First-principles data

| crystal | case | theory | remark | mass-weighted lattice relaxation ΔQ between the +1 and 0 charge states [amu^½ Å] | maximum atomic displacement between charge states +1 and 0 [Å] |
|---|---|---|---|---|---|
| elemental silicon | Ge–Te complex (Ge_Si–Te_Si), net spin 1 μB at charge +1 and 0 μB at charge 0 | DFT-HSE06 | depends on the cell's size | 0.39 | 0.03 |